- BaMg2PtCu (space group P4/nmm): r²SCAN density 6.58 g/cm3, decomposition energy (negative if stable) 73 meV/atom, energy of cohesion 3.45 eV per atom, density of states at the Fermi energy 0.50 per eV per atom
- rhombohedral O14PbRu4Tl3 (space group R-3m): r²SCAN density 8.89 g/cm3, energy of cohesion 4.45 eV per atom, density of states at the Fermi energy 0.346 per eV per atom
- Y6Mg3O2N2H2Se6 (space group P-1): r²SCAN density 4.88 g/cm3, decomposition energy (negative if stable) 34 meV/atom, energy of cohesion 5.15 eV per atom
- Ni7Ir3 (space group C2/m): r²SCAN density 13.83 g/cm3, decomposition energy (negative if stable) 50 meV/atom, energy of cohesion 5.36 eV per atom, density of states at the Fermi energy 1.22 per eV per atom
- monoclinic Cs6Ga4PtS10 (space group C2/m): r²SCAN density 3.82 g/cm3, decomposition energy (negative if stable) 21 meV/atom, energy of cohesion 3.61 eV per atom
- tetragonal GeS2 (space group I-42d): r²SCAN density 3.12 g/cm3, decomposition energy (negative if stable) 7 meV/atom, energy of cohesion 3.64 eV per atom [measured: GeS2 (orthorhombic, Fdd2): density 3.01 g/cm³; GeS2 (phase not stated): cohesive energy 3.63 eV per atom (heats of formation)]
- rhombohedral HfMg2O6Ti (space group R3): r²SCAN density 5.71 g/cm3, decomposition energy (negative if stable) 35 meV/atom, energy of cohesion 6.48 eV per atom
- monoclinic As7Ba7CCu4LaO32 (space group Pm): r²SCAN+U density 4.60 g/cm3, decomposition energy (negative if stable) 58 meV/atom
- hexagonal MgNiSi (space group P63mc): r²SCAN density 4.43 g/cm3, decomposition energy (negative if stable) 135 meV/atom, energy of cohesion 3.97 eV per atom, density of states at the Fermi energy 0.38 per eV per atom
- HgSO4 (space group Pmn21): r²SCAN+rVV10 density 6.53 g/cm3, decomposition energy (negative if stable) -80 meV/atom, energy of cohesion 3.73 eV per atom [measured: density 6.47 g/cm³]
- BaHgSe2 (space group Pnma): r²SCAN+rVV10 density 6.77 g/cm3, decomposition energy (negative if stable) 18 meV/atom, energy of cohesion 3.44 eV per atom
- 2H-MoTe2 (space group P63/mmc): optB86b-vdW density 7.67 g/cm3, decomposition energy (negative if stable) -78 meV/atom [measured: density 7.7 g/cm³ (hexagonal, 298 K)]
- tetragonal NiTl3 (space group P42/mnm): r²SCAN density 11.76 g/cm3, decomposition energy (negative if stable) 180 meV/atom, energy of cohesion 2.55 eV per atom, density of states at the Fermi energy 0.43 per eV per atom
- rhombohedral O6Sr3Te (space group R-3): r²SCAN density 4.99 g/cm3, decomposition energy (negative if stable) 38 meV/atom, energy of cohesion 4.99 eV per atom
- rhombohedral LuO4Pu (space group R-3m): r²SCAN density 10.91 g/cm3, decomposition energy (negative if stable) -26 meV/atom, energy of cohesion 6.63 eV per atom
- orthorhombic CuO3Ta (space group Pnma): r²SCAN density 8.66 g/cm3, decomposition energy (negative if stable) 98 meV/atom, energy of cohesion 6.26 eV per atom